Calculated properties

Formula, Case, Theory, Remark, Result
F-terminated m-HfO2(-111) (18.3 F nm⁻²), "surface F atom (bonded to 2 Hf; 0.4 Å below the adsorbate-free surface's top heavy atom; one of 2 alike) beside adsorbed atomic O, coverage 0.76 × 10¹⁴ cm⁻²", r²SCAN on r²SCAN+rVV10 geometries, "the surface is metastable, as it has a lower form; a bond of the surface opens", "Bader charge of F (ground state) -0.71 e; Bader charge of F (with the core hole, counting its charge) 0.01 e; range of the initial-state F 1s shifts over the like atoms (highest less lowest) 0.48 eV"
"fluorinated bixbyite Y2O3(111), with 3.1 bridging F per nm²", "F atom (in C5HF6O2; bonded to C; 1.6 Å above the adsorbate-free surface's top heavy atom; one of 2 alike) of reacted hexafluoroacetylacetone (enol) (split into C5HF6O2 (on Y) and H (on O)), coverage 0.52 per nm²", r²SCAN on r²SCAN+rVV10 geometries, other products may be lower, "Bader charge of F (ground state) -0.67 e; Bader charge of F (with the core hole, counting its charge) 0.06 e; adsorbate's gain of Bader electrons with the core hole (which overstates the charge transfer) 0.09; range of the initial-state F 1s shifts over the like atoms (highest less lowest) 0.06 eV"